trigonal Na8Li25F33 in P-3m1 by r2SCAN+rVV10 -> bulk modulus 72 GPa
hexagonal BaAuP in P63/mmc by r2SCAN+rVV10 -> bulk modulus 68 GPa
orthorhombic PdGeS in Pca21 by r2SCAN+rVV10 -> bulk modulus 125 GPa
cubic Eu2AlTaO6 in Fm-3m by PBE -> bulk modulus 175 GPa
Hg2SnSe4 in Pmn21 by r2SCAN+rVV10 -> bulk modulus 30 GPa
rhombohedral TiW4C5 in R3m by r2SCAN -> bulk modulus 372 GPa
hexagonal CrRh3 in P63/mmc by r2SCAN -> bulk modulus 234 GPa
tetragonal U2Ru2Sn in P4/mbm by r2SCAN -> bulk modulus 134 GPa
Gd4CBi2 in I4/mmm by r2SCAN -> bulk modulus 61 GPa
tetragonal TaVO5 in P4/nmm by r2SCAN -> bulk modulus 124 GPa
orthorhombic W2Re2Os2BeB2 in Pbcn by r2SCAN -> bulk modulus 364 GPa
hexagonal Sc3Co3Ge2Si in P-62m by r2SCAN -> bulk modulus 120 GPa
β-TiFeH in Pmma by r2SCAN -> bulk modulus 135 GPa
orthorhombic Co2O(PO4) in Imma by r2SCAN+U -> bulk modulus 160 GPa
tetragonal TiMoSn4 in I4/mcm by r2SCAN -> bulk modulus 105 GPa
tetragonal ZrMoGe in I4/mmm by r2SCAN -> bulk modulus 165 GPa
rhombohedral Pb2TeSe in R-3m by r2SCAN+rVV10 -> bulk modulus 49 GPa
tetragonal Hf2Rh2In in P4/mbm by r2SCAN -> bulk modulus 160 GPa
monoclinic Ge5F12 in P21/c by r2SCAN+rVV10 -> bulk modulus 20 GPa
Ca2EuB6 in P6/mmm by r2SCAN -> bulk modulus 120 GPa
MnRhGe in Pnma by r2SCAN -> bulk modulus 134 GPa
Ti3Ta4Ru7 in R-3m by PBE -> bulk modulus 237 GPa
cubic IrSn in P213 by r2SCAN -> bulk modulus 189 GPa
delafossite AgFeO2 in R-3m by r2SCAN -> bulk modulus 148 GPa
orthorhombic Tl2Hg3Se4 in Pbcn by r2SCAN+rVV10 -> bulk modulus 28 GPa
tetragonal RbSrAs in P4/nmm by r2SCAN+rVV10 -> bulk modulus 20 GPa
orthorhombic EuRh5H2 in Cmmm by r2SCAN -> bulk modulus 157 GPa
PrIrCuGe2 in P4/nmm by PBE -> bulk modulus 117 GPa
monoclinic Fe2Se3S in Pm by r2SCAN -> bulk modulus 131 GPa
Au2Sc3F15 in Cmmm by r2SCAN+rVV10 -> bulk modulus 44 GPa
Tl2GeTeO6 in P-31c, no spin by r2SCAN+rVV10 -> bulk modulus 42 GPa
monoclinic La2Pt in P21/c by r2SCAN -> bulk modulus 46 GPa